First-principles data

The (1 1 0) surface plane of PtTi (P4/mmm) (17.7 Å thick layer) was studied in SCAN+rVV10, where its density of states within about 0.2 eV of the Fermi level equals 1.108 states/eV per atom. Within PBEsol, Mo2HfN3 (P6_322) is found to have a density of states within about 0.4 eV of the Fermi level of 0.403 states/eV per atom, a shear modulus (Hill average) of 183.1 GPa, a Young's modulus (Hill average) of 464.4 GPa, an elastic constant C11 of 493.5 GPa, an elastic constant C12 of 252.4 GPa and an elastic constant C13 of 192.4 GPa. When HFeO2 (lepidocrocite (γ), Cmcm) is measured, the mean surface energy is 0.62 J/m² (surface enthalpy, unhydrated surface). The (1 0 0) surface plane of ε-HFeO2 (Pmn2_1) (8.3 Å thick layer) was studied in r2SCAN (remark: doubtful: two programs disagree under PBEsol), where its surface energy equals 1.14 J/m2. A neutral Ga-on-Ge antisite in Pt6GaGe (I-42m) (32-atom cell) was studied in r2SCAN, where its density of states within about 0.4 eV of the Fermi level equals 0.480 states/eV per atom. Within PBEsol, Zn2Au2MgBa (P-3m1) is found to have a bulk modulus of 63 GPa. Within optPBE-vdW, a two-dimensional (2D) nanosheet of CrLiBr4 is found to have an electron affinity of 5.52 eV. NbCrCN (R3m) was studied in r2SCAN, where its density of states within about 0.4 eV of the Fermi level equals 0.206 states/eV per atom, its spin polarisation near the Fermi level equals -61.90 % and its largest spin moment on one atom equals 2.251 μB. Within WC, the (1 0 0) surface plane of Ag2Au2La (I4/mmm) (6.0 Å thick layer) is found to have a work function of 3.31 eV. Within HSE06, a neutral N interstitial in Hf2ZrNbN4 (I-4m2) (32-atom cell, from the pure elements) (remark: doubtful: it includes the strain energy of another functional's geometry) is found to have a formation energy of 3.10 eV. Within SCAN+rVV10, the (11-20) surface plane of In3Ag (P-6m2) (6.5 Å thick layer) (remark: doubtful: the cells may differ in a second way, such as a distortion that only some of them made, so their differences needn't come from the stated change) is found to have a work function of 4.20 eV. Within r2SCAN, the point defect Co_Ge in trigonal GeSb4Te7 (1/4 substitution) (remark: doubtful: it includes the strain energy of another functional's geometry) is found to have a substitution energy of 0.67 eV. In2Ta2CO7 (P-1) (close pair) was studied in LC-ωPBE, where its calculated widest gap near the Fermi level equals 8.126 eV and its calculated gap between filled and empty levels equals 8.126 eV. A sheet of TeSe2 (R-3m) (3 layers) was studied in rVV10, where its cleavage energy equals 0.43 J/m2. Fe8Ga (I4/mmm) was studied in MACE-MPA-0 (machine-learned potential), where its volume equals 12.1 Å³/atom. The (11-20) surface plane of GeC (P-6m2) (6.4 Å thick layer) was studied in PBEsol, where its work function equals 4.73 eV. Within r2SCAN, AuYGe (Cmc2_1) (remark: doubtful: the average over energy may be far from the value at the Fermi level itself, and can even change the other way) is found to have a density of states within about 0.4 eV of the Fermi level of 0.415 states/eV per atom. PdRb2Cl3I (Amm2) was studied in PET-MAD-S 1.6+D3(BJ) (machine-learned potential), where its formation energy equals -1.59 eV/atom. Within PBEsol, a neutral Hf interstitial in HfTe (P-6m2) (36-atom cell) is found to have a density of states within about 0.4 eV of the Fermi level of 0.371 states/eV per atom. A neutral S-on-Se antisite (site 1 of 2) in Ga6Te3Se2S (Cm) (36-atom cell) was studied in LDA, where its calculated widest gap near the Fermi level equals 0.483 eV and its calculated gap between filled and empty levels equals 0.483 eV. The point defect Ru_Ir in PtIrCaSi2 (Cmme) (1/6 substitution) was studied in HSE06, where its substitution energy equals 0.47 eV. Cu4In2SnBi (Pmm2) was studied in PBEsol, where its calculated band gap equals 0.00 eV. Ag substituting for Ru (site 2 of 3) in Ru5Ni3 (P-6m2) (20% Ag) was studied in PBEsol+DMFT, where its largest lasting moment of a d shell in the paramagnet equals 0.289 μB and its largest instantaneous moment of a d shell equals 1.588 μB. The point defect Sb_S in Y2SSe2 (Cmcm) (1/6 substitution) was studied in EV93 (remark: doubtful), where its net spin moment of the cell equals 0.329 μB and its largest spin moment on one atom equals 0.081 μB. Zr12ON3 (P312) was studied in vdW-DF3-opt1, where its density of states within about 0.4 eV of the Fermi level equals 0.806 states/eV per atom and its energy of mixing from Zr3O and Zr3N in the P-31c structure equals 0.801 meV/atom. Within HISS+SOC, the (11-20) surface plane of Hf2S (P-3m1) (5.1 Å thick layer) is found to have a density of states within about 0.2 eV of the Fermi level of 0.699 states/eV per atom. The (11-20) surface plane of ZrMgSe2 (P6_3/mmc) (9.3 Å thick layer) was studied in r²SCAN+D3(BJ)+SOC (remark: doubtful: it includes the strain energy of another functional's geometry), where its surface energy equals 1.35 J/m2. W2SSe3 (Pmm2) was studied in M05-2X, where its calculated widest gap near the Fermi level equals 3.430 eV and its calculated gap between filled and empty levels equals 3.430 eV. The neutral point defect V_Rh (site 1 of 4) in GaRh8Y3 (Cm) (36 atoms/cell) was studied in r2SCAN, where its density of states within about 0.4 eV of the Fermi level equals 0.817 states/eV per atom. Within r²SCAN+SOC, the neutral point defect Mo_V (next to 8 Mo and 6 V) in PdMo2V3 (P4/mmm) (vs. pure elements, 24 atoms/cell) is found to have a formation energy of 0.31 eV. Within HSE06, the (10-10) surface plane of Ga3Rh2Ru (P-3m1) (3.7 Å thick layer) is found to have a density of states within about 0.2 eV of the Fermi level of 0.407 states/eV per atom. The neutral point defect V_Mg in SnCuAu4Mg2 (R-3m) (32 atoms/cell) was studied in AM05, where its density of states within about 0.4 eV of the Fermi level equals 0.295 states/eV per atom. Within PBEsol, the (0 0 1) surface plane of Cu8AuNi2 (C2/m) (16.5 Å thick layer) is found to have a surface energy of 2.34 J/m2.